DFT results

H/Si(111) at a coverage of one H on every top-layer Si atom, etch step (*Si)3SiBr + H2O(g) → (*Si)2SiBr(OH) + *SiH (H2O breaking the Si-Si back bond), 1.15 nm² supercell / HSE06-D3(BJ)//r²SCAN+rVV10 (remark: not checked against measurements) / E_ads of the reactant (negative if bound): -0.17 eV / reaction energy ΔE_r (product relative to isolated reactants): 0.31 eV
amorphous In-Ga-Zn oxide (In:Ga:Zn = 2:1:3), O atom (neighbours In at 2.00 Å (which has 6 O), In at 2.10 Å (6 O), In at 2.10 Å (5 O); 3.4 Å from the defect) at an O vacancy (charge 0; the missing O was bonded to 2 In and 2 Zn; nearest metals Zn at 1.6 Å, In at 1.7 Å, In at 2.4 Å, Zn at 2.4 Å and Zn at 3.7 Å) / r²SCAN with half a core hole (remark: such values missed their lab check; a learned potential made the glass) / O K-edge onset energy relative to that of the same atom in the defect-free cell: -0.38 eV / O K-edge absorption centroid shift relative to the same atom without the defect: 0.07 eV
cubic diamond (Fd-3m) with 0.781% substitution of C by Te (dopant density 1.4×10²¹ cm⁻³), non-SOC calculation, ordered array of charge-neutral dopants, undoped r2SCAN cell parameters, dopant point group 3m / HSE06 on r²SCAN geometries (remark: not checked against measurements; another form is close in energy, and other methods may prefer it; one dopant per cell can't show mixed charge states) / number of free charge carriers in the host bands per impurity atom: 0.00
ZrO2:(Sc,V) in the polar Pca2₁ phase, on 6.25% and 6.25% of cation sites respectively, zero stress, single Zr28Sc2V2O64 SQS, homogeneous polarization switching via Pbcm, O ions crossing the cation planes / PBEsol (remark: not checked against measurements) / polarisation switching barrier: 109.1 meV per formula unit / relative energy of the reversed state (initial state = 0, dopants not redistributed): 3.1 meV per formula unit / P_sp (half the switching charge along c): 78.5 μC/cm2
hydroxylated (1-102) surface of α-Al2O3 with OH coverages of 4.1 nm⁻² (terminal) and 4.1 nm⁻² (bridging), surface Al atom (bonded to 6 O; 1.6 Å below the adsorbate-free surface's top heavy atom) beside reacted H2S (split into SH (on Al) and H (on O)), at a coverage of 0.82/nm² / r²SCAN ΔSCF on r²SCAN+rVV10 geometries (remark: its lab check passed, but had no case like this; other products may be lower) / ΔBE(Al 2p3/2) vs. the substrate peak: 0.27 eV / Al 2p3/2 core-level shift excluding final-state screening, relative to the same line of the substrate: 0.03 eV / screening component of the substrate-referenced aluminum 2p3/2 binding-energy shift: 0.24 eV
ordered Mg0.5Zn0.5Se (space group P-4m2), point defect Fe(i), alloy with ordered site occupancies, growth conditions best suited to forming the defect, μ_Fe − μ_Fe(elemental) = 0 eV / r²SCAN+rVV10 with HSE06 band edges (remark: a lower state may be missing; an unsure finite-size correction; not checked against measurements) / formation energy at the VBM for charge state +3: -0.72 eV
IrSi (iridium monosilicide) (space group Pnma), MnP-type, b < a < c, (100)[010] shear, all other stress components relaxed / r2SCAN / shear force per unit deformed area at 17.5% shear strain: 8.18 GPa
C2H4 adspecies on the Al termination of Ni2Al3(10-11) / RPBE//rev-vdW-DF2 (remark: the same calculation in rev-vdW-DF2 missed its lab check on binding energies) / adsorption Gibbs free energy ΔG_ads(T, p) at T = 200 °C and p = 10 Pa, harmonic approximation: 0.04 eV / adsorption Gibbs free energy ΔG_ads(T, p) at T = 300 °C and p = 10 Pa, harmonic approximation: 0.29 eV / adsorption Gibbs free energy ΔG_ads(T, p) at T = 400 °C and p = 10 Pa, harmonic approximation: 0.53 eV